{"compound": "Ti2W2C3", "space_group": "I4/mmm", "method": "vdW-DF-cx", "volume [Å3/atom]": 11.4}
{"compound": "ordered Ti0.5Zr0.5B2", "space_group": "P6/mmm, #191", "method": "PBEsol", "elastic constant C33 [GPa]": 462.7, "elastic constant C44 [GPa]": 268.3, "Poisson's ratio (Hill)": 0.127, "aggregate compressional wave velocity V_P [km/s]": 10.43, "polycrystalline shear wave velocity [km/s]": 6.817, "Debye temperature Θ_D from the average sound velocity [K]": 1060}
{"compound": "Li2YO6I", "space_group": "R-3, #148", "method": "WC", "computed bandgap energy [eV]": 2.88}
{"compound": "Hf2NbPt", "space_group": "Fm-3m, #225", "method": "PBEsol", "Debye temperature Θ_D from the average sound velocity [K]": 274.9}
{"compound": "C16 Zr2Ni", "space_group": "I4/mcm, #140", "system": "[110] axis strained uniaxially by +2.25%", "method": "HSE06", "N(E) within ~0.2 eV of E_F [states/eV per atom]": 0.663, "E_strain [meV/atom]": 0.699, "longitudinal stress in uniaxial tension (+) or compression (−) [GPa]": 0.365}
{"compound": "NbWSi", "space_group": "Pnma", "method": "PBEsol", "volume [Å3/atom]": 15.3}
{"compound": "LaAgZnGa2", "space_group": "I-4m2, #119", "method": "PBEsol", "remark": "without LO-TO splitting", "highest optical phonon frequency at Γ [1/cm]": 227}
{"compound": "BAl2PAs2", "space_group": "Immm, #71", "method": "HSE06", "volume [Å3/atom]": 15.8}
{"compound": "In2Al4P5As", "space_group": "P3m1", "method": "r2SCAN", "harmonic mean of the directional hole effective masses [m0]": 0.333}
{"compound": "ZrCu2Cd", "space_group": "Fm-3m, #225", "method": "PBEsol", "enthalpy of formation [eV/atom]": -0.19}
{"compound": "TaRuCo", "space_group": "P63/mmc, #194", "system": "[0001] axis strained uniaxially by +3%", "method": "HSE06", "volume [Å3/atom]": 13.7}
{"compound": "NbWC", "space_group": "P4/nmm, #129", "method": "rSCAN", "volume [Å3/atom]": 13.1}